Q: What does hybrid DFT (HSE06) give for Ca2BiMnO6 in P2_1/c, #14?
A: The net spin moment is 0.00 μ_B/atom.

Q: What does DFT (r2SCAN) give for Ag2BeSnSe4 in I-4, #82?
A: The net spin moment is 0.00 μ_B/atom.

Task: estimate the DFT (r2SCAN) result for TaFeP in Pnma.
Answer: net spin moment 0.00 μ_B/atom

Q: What does DFT (r2SCAN) give for Sr2AuIn5 in Cmcm?
A: The net spin moment is 0.00 μ_B/atom.

Q: What does r2SCAN+U give for ZnW2O6 in Pmn21?
A: The net spin moment is 0.00 μ_B/atom.

Q: What does r2SCAN+U+rVV10 give for Rb6Li2MnW6O24·12H2O in R-3m (remark: the magnetic order is undecided)?
A: The net spin moment is 0.04 μ_B/atom.

Task: estimate the DFT (r2SCAN) result for Sr2Ca2Sb2O in I4/mmm.
Answer: net spin moment 0.00 μ_B/atom

Task: estimate the r2SCAN+U+rVV10 result for Cu3MgV4O14 in P1, #1 (remark: the magnetic order is undecided).
Answer: net spin moment 0.05 μ_B/atom

Q: What does DFT (r2SCAN) give for Fe9Pb2Ge7 in P6/mmm, #191?
A: The net spin moment is 0.00 μ_B/atom.

Task: estimate the DFT (r2SCAN) result for Sr3Au8 in Immm, #71.
Answer: net spin moment 0.00 μ_B/atom

Q: What does r2SCAN+rVV10 give for NaCd2InTe4 in I-42m, #121?
A: The net spin moment is 0.00 μ_B/atom.

Task: estimate the DFT (r2SCAN) result for Hf3Mn2Ga6 in Pmmn.
Answer: net spin moment 0.00 μ_B/atom

Task: estimate the r2SCAN+U result for zircon-type PrCrO4 (remark: 4f moments left out).
Answer: net spin moment 0.17 μ_B/atom

Task: estimate the DFT (r2SCAN) result for low-cristobalite GaPO4.
Answer: net spin moment 0.00 μ_B/atom

Q: What does r2SCAN+U+rVV10 give for Mn2V3O8 in C2/m, #12?
A: The net spin moment is 0.00 μ_B/atom.

Task: estimate the DFT (r2SCAN) result for Mn9Co4Ga11 in C2/m, #12 (remark: the magnetic order is undecided).
Answer: net spin moment 0.00 μ_B/atom

Q: What does DFT (r2SCAN) give for MnPd7 in Fm-3m, #225?
A: The net spin moment is 0.81 μ_B/atom.

Q: What does DFT (r2SCAN) give for Mg6SeS5 in C2/m, #12?
A: The net spin moment is 0.00 μ_B/atom.

Q: What does r2SCAN+rVV10 give for Bi2In2Te5 in P-3m1, #164?
A: The net spin moment is 0.00 μ_B/atom.

Task: estimate the DFT (r2SCAN) result for KB6 in Pm-3m, #221.
Answer: net spin moment 0.00 μ_B/atom

Q: What does DFT (r2SCAN) give for La5Sn2O12 in C2/m?
A: The net spin moment is 0.05 μ_B/atom.

Q: What does DFT (r2SCAN) give for VCoB3 in Cmcm, #63?
A: The net spin moment is 0.00 μ_B/atom.

Task: estimate the r2SCAN+U result for ScCrO3 in Pnma.
Answer: net spin moment 0.00 μ_B/atom

Q: What does DFT (r2SCAN) give for TiOsGe in Ima2, #46?
A: The net spin moment is 0.00 μ_B/atom.